DFT results

| Formula | Space group | System | Theory | Remark | Bulk modulus B$_{0}$ [GPa] |
|---|---|---|---|---|---|
| Nb$_{3}$Mn$_{5}$Co$_{3}$Ga | P3m1 | - | DFT (r2SCAN) | - | 252 |
| LaPtSn2Si | I4mm | - | DFT (PBEsol) | - | 95 |
| Ca$_{2}$PbCl$_{6}$ | P-31c | - | PET-OMAD-S+D3(BJ) (machine-learned potential) | - | 21 |
| LaVMnP$_{2}$ | I-4m2 | - | rVV10 | doubtful | 92 |
| MgHg2Se3 | Cc | - | SevenNet-0 (machine-learned potential) | - | 43 |
| Sc$_{3}$PtAu$_{2}$ | P4/mmm | using the Sc$_{3}$PtNi$_{2}$ cell parameters | DFT (r2SCAN) | - | 224 |
| ordered Sn$_{0.1}$Ge$_{0.3}$Si$_{0.6}$ | Imm2 | - | DFT (PBEsol) | - | 79 |
| Co$_{4}$PtNiAl$_{2}$ | Cmmm | - | EAM (force field) | - | 143 |
| MgY$_{2}$Ni$_{9}$ | R3m | - | DFT (PBEsol) | - | 152 |
| Ba$_{2}$ZrPbO$_{6}$ | C2/m | - | SevenNet-0 (machine-learned potential) | - | 124 |
| Ga$_{2}$In$_{4}$P$_{5}$As | P3m1 | - | PET-OMAD-S (machine-learned potential) | - | 66 |
| Ca$_{2}$Pt$_{2}$Li | Immm | - | DFT (r2SCAN) | - | 70 |
| VHg | R-3m | - | MACE-MPA-0 (machine-learned potential) | not the ground state | 103 |
| LaMgPS | R-3m | - | PET-MAD-S 1.6 (machine-learned potential) | - | 56 |
| Cs2GaH4F | P4/mmm | - | DFT (PBEsol) | - | 21 |
| Ni$_{7}$Ag | Fm-3m | - | EAM (force field) | - | 144 |
| SiGe7 | P-4m2 | - | GFN1-xTB (tight binding) | - | 70 |
| FePd$_{5}$ | Cmmm | - | PET-OMat-S (machine-learned potential) | - | 141 |
| Pb$_{4}$Zn$_{2}$Se$_{5}$Te | P-3m1 | - | DFT (PBEsol) | - | 58 |
| Ni9ZnSn2 | P4/mmm | - | PET-OMat-S (machine-learned potential) | - | 167 |
| LuVN$_{2}$ | P6$_{3}$/mmc | - | PET-OMAD-S (machine-learned potential) | - | 245 |
| AgCuIn2S4 | P1 | - | MACE-MPA-0 (machine-learned potential) | - | 54 |
| SnSeTe | C2/m | using the PtSeTe cell parameters | rVV10 | - | 104 |
| Al$_{2}$SSe$_{2}$ | I4$_{1}$md | - | DFT (PBEsol) | - | 28 |
| TiNbRh$_{6}$In$_{4}$ | Cmmm | - | PET-MAD-S 1.6 (machine-learned potential) | doubtful: it relaxed to a cell whose proportions differ from the given one's by over 8% | 151 |
| NiGe$_{2}$ | Fm-3m | - | PET-OMat-S (machine-learned potential) | - | 108 |
| VAg$_{2}$ | Cmcm | - | MACE-MPA-0 (machine-learned potential) | - | 85 |
| MgZn$_{2}$F$_{6}$ | P-31m | - | DFT (PBEsol) | - | 101 |
| Mg$_{4}$ScAg$_{5}$ | P4/mmm | - | PET-OMat-S (machine-learned potential) | - | 64 |
| ordered Ba$_{0.8}$Ca$_{0.2}$O | I4/m | - | DFT (r2SCAN) | - | 78 |
| Ta$_{8}$W | I4/mmm | - | PET-MAD-S 1.6 (machine-learned potential) | - | 144 |
| BaIrSn | P4/nmm | - | PET-MAD-S 1.6 (machine-learned potential) | - | 35 |